Calculated properties

| Formula | Symmetry | System | Theory | Remark | Shortest interatomic distance d(Ru–Si) at the highest stress for pairs that were neighbours before straining [Å] | max. Ru-Si interatomic distance at max. stress (zero-strain neighbor list) [Å] | Shortest interatomic distance d(Ru–Ru) at the highest stress for pairs that were neighbours before straining [Å] | max. Ru-Ru interatomic distance at max. stress (zero-strain neighbor list) [Å] | Shortest interatomic distance d(Si–Si) at the highest stress for pairs that were neighbours before straining [Å] | max. Si-Si interatomic distance at max. stress (zero-strain neighbor list) [Å] |
|---|---|---|---|---|---|---|---|---|---|---|
| RuSi | Pm3̄m | in tension along [111], other stresses relaxed | r2SCAN | past the first instability in r2SCAN | 2.47 | 3.09 | 3.05 | 3.05 | 3.05 | 3.05 |